- MgTlAlSeTe3 in P1: hybrid DFT (HSE06) computed smallest direct gap 1.531 eV
- BaSr2Zr3O9 in P4/mmm: mBJ computed smallest direct gap 4.633 eV
- 3R-WS2, +1.2% uniaxial strain along [1-100]: SCAN+rVV10 computed smallest direct gap 1.841 eV; vs experiment: unstrained WS2 (3R, R3m): smallest direct gap 2.06 eV (77 K, A exciton transition energy, exciton binding not added)
- MgCd2Zn2O5 in R3m, +2% biaxial strain in the (10-10) plane, other dimensions held: hybrid DFT (HSE06) computed smallest direct gap 1.728 eV, energy relative to the unstrained cell 9.263 meV/atom, mean in-plane stress, positive in tension 5.259 GPa
- MgHfF6 in C2/m, on the lattice of MgTiF6: rev-vdW-DF2 computed smallest direct gap 7.692 eV
- GaAl6Sb7 in I-4m2: HSEsol computed smallest direct gap 1.492 eV
- SrNiF6 in R-3m, -3% biaxial strain in the (11-20) plane: PBE0 computed smallest direct gap 4.538 eV
- CaSF in C2/m, on the lattice of BaSF: DFT (LDA) computed smallest direct gap 1.587 eV
- B2NP in R3m, +0.75% biaxial strain in the (0001) plane: HISS computed smallest direct gap 2.983 eV, energy relative to the unstrained cell 1.761 meV/atom, mean in-plane stress, positive in tension 4.347 GPa
- InGa5Sb6 in P31m: hybrid DFT (HSE06) computed smallest direct gap 0.518 eV
- Pb2Hg4Se3S3 in P1, +2% biaxial strain in the (001) plane: evGW0@r2SCAN computed smallest direct gap 2.199 eV
- BVO4 in I4_1/amd: mBJ computed smallest direct gap 1.868 eV
- rocksalt GaN: hybrid DFT (HSE06) computed smallest direct gap 4.224 eV; vs experiment: GaN (hexagonal, P63mc): band gap 3.4 eV
- 3R-MoS2 in R3m, -0.8% biaxial strain in the (0001) plane: HSE06+D3(BJ) computed smallest direct gap 2.310 eV
- cubic BAs in F-43m, -3% uniaxial strain along [001]: HISS computed smallest direct gap 4.195 eV, energy relative to the unstrained cell 10.93 meV/atom, uniaxial stress, positive in tension -8.607 GPa; vs experiment: unstrained BAs (F-43m): smallest direct gap 4.12 eV (298 K, ellipsometry)
- LuAuOS in Cmme: hybrid DFT (HSE06) computed smallest direct gap 0.950 eV
- In2Al2N3As in C2: DFT (r2SCAN) computed smallest direct gap 0.467 eV
- Cu2B2STe2Se in C2: DFT (PBEsol) computed smallest direct gap 0.776 eV
- SiSe2 in Ibam, at 6 GPa: QSGW computed smallest direct gap 3.143 eV
- tetragonal SiS2: hybrid DFT (HSE06) computed smallest direct gap 4.347 eV
- Pb4CdSTe4 in R-3m, at 2 GPa: CAM-B3LYP computed smallest direct gap 3.236 eV
- Rb2TiBr4Cl2 in I4/mmm: r2SCAN+rVV10 computed smallest direct gap 1.682 eV
- BSe in R-3m, +1% biaxial strain in the (0001) plane: LMBJ computed smallest direct gap 3.604 eV
- Cs2NaLiZn2O4 in Cm: PBE0-1/3+SOC computed smallest direct gap 4.996 eV